Calculated properties

[PBEsol ΔSCF on HSE06 geometries] SiO2/4H-SiC(11-20), C atom (bonded to 1 C at 1.57 Å and 3 Si at 1.93 to 1.95 Å; 1.7 Å from the defect's centre; 3.9 Å into the 4H-SiC from the interface) at a Si vacancy (charge +1; spin moment 1 μB; 5.3 Å into the 4H-SiC from the interface) in a stack (remark: atoms' shifts narrowly missed their lab check; one small model of the interface; atoms move off their sites): initial-state part of the C 1s shift (relative to the same atom without the defect) = 1.06 eV, final-state (screening) part of the C 1s shift (relative to the same atom without the defect) = -0.07 eV
[r²SCAN ΔSCF on r²SCAN+rVV10 geometries] monoclinic HfO2(001) after amination, with bridge-bonded NH2 at 3.8 nm⁻² and bridge-bonded OH at 3.8 nm⁻², C atom (in C4F5; bonded to 2 F and C; C-F 1.32 Å, C-C 1.33 Å) of reacted hexafluorobutadiene (split into C4F5 (on O) and F (on Hf)), areal coverage of 0.95 per square nanometer (remark: not checked against measurements; the surface is metastable, as it has a lower form; other products may be lower): initial-state part of the C 1s shift (relative to C bonded to 2 F and C in gaseous C4F6) = -1.13 eV